Simulation summary

r2SCAN ΔSCF on r2SCAN+rVV10 geometries predicts that a surface Cu atom (bonded to 9 Cu, and to N of the adsorbate; 0.1 Å above the adsorbate-free surface's top heavy atom; one of 2 alike) beside the adsorbed product of the step NH2* → NH* + H* (earlier: NH2 is adsorbed alone) on bare (111)-oriented copper surface (surface coverage 1.14 nm⁻²) (remark: the product may have lower forms) has an EB(Cu 2p3/2) (EF = 0, calibrated to one experimental line) of 932.55 eV, a Cu 2p3/2 chemical shift referenced to the substrate's own Cu 2p3/2 line of -0.25 eV, an initial-state component of the Cu 2p3/2 binding energy shift with respect to the substrate line of 0.04 eV and a core-hole screening contribution to the Cu 2p3/2 BE shift relative to the substrate signal of -0.29 eV.